* the reaction Al(acac)(CH3)2* → Al(CH3)2* + acac* on Al-terminated Ni2Al3(10-11), acac: acetylacetonate: rev-vdW-DF2 (remark: DFT didn't follow the whole path) TS Al···O distance (bond cleavage) 2.82 Å, abs(ν_imag) at the TS, rigid slab 27 1/cm, net QTAIM charge on the adsorbate in the transition state -1.99 e, change in forward activation energy on including zero-point energy -0.06 eV